Simulation summary

| Crystal | Symmetry | Case | Functional | Ionization potential [eV] |
|---|---|---|---|---|
| KAsF6 | C2/m | (001) surface, 8.4 Å film | DFT-LDA | 10.17 |
| InAl2NAs2 | P3m1 | (11-20) surface, 5.8 Å film | DFT-LDA | 5.35 |